Simulation summary

Within r²SCAN, a substitutional vanadium impurity at the Ta site (site 2 of 2) in monoclinic ordered Hf₀.₅Zr₀.₅TaSe₄ in Cm (1/4 substitution) is found to have a density of states N(E) averaged over approximately EF ± 0.4 eV of 0.321 states/eV per atom, a spin polarisation near the Fermi level of 25.19 %, a total magnetic moment per cell of 2.228 Bohr magnetons and a maximum site-projected spin moment of 1.951 Bohr magnetons.